First-principles data

According to PBEsol, MnNiTe (space group R3m) has a magnetic moment per atom of 0.00 Bohr magnetons per atom. According to r²SCAN, NbTa<sub>3</sub>Co<sub>7</sub>Cu (space group P3m1) (+4.5% shear, axes [1-100] and [0001]) has a magnetic moment per atom of 0.81 Bohr magnetons per atom. At the TASK level, HfVBr<sub>6</sub> (space group P-31m) (parallel spins) shows a magnetic moment per atom of 0.38 Bohr magnetons per atom. According to LDA, PbFe4As10O22 (space group P-1) (-0.5% biaxial strain in the (001) plane) (remark: not the ground state) has a magnetic moment per atom of 0.54 Bohr magnetons per atom. At the r²SCAN level, NbFe<sub>3</sub> (space group Pm-3m) (in the VFe<sub>3</sub> lattice) shows a magnetic moment per atom of 1.20 Bohr magnetons per atom. At the OFR2 level, barium manganese trioxide (space group P-3m1) (remark: not the ground state) shows a magnetic moment per atom of 0.60 Bohr magnetons per atom. According to PBEsol, FeCo<sub>5</sub> (space group Cmmm) has a magnetic moment per atom of 1.75 Bohr magnetons per atom. At the PBEsol level, CoBiO (space group R-3m) shows a magnetic moment per atom of 0.78 Bohr magnetons per atom. According to HSE06, Ti<sub>2</sub>MnPt<sub>2</sub>CoAl<sub>2</sub> (space group C222) (C222 ordered phase) has a magnetic moment per atom of 0.25 Bohr magnetons per atom. At the r²SCAN level, U<sub>2</sub>Ir<sub>2</sub>Ga (space group P4/mbm) shows a magnetic moment per atom of 0.68 Bohr magnetons per atom. According to r²SCAN, Rb3NiO2 (space group P42/mnm) (+0.75% uniaxial strain along [110]) has a magnetic moment per atom of 0.17 Bohr magnetons per atom. At the HSE06 level, Cu<sub>2</sub>MnGeS<sub>4</sub> (space group I-42m) (under biaxial strain of +1% in the (001) plane) shows a magnetic moment per atom of 0.62 Bohr magnetons per atom.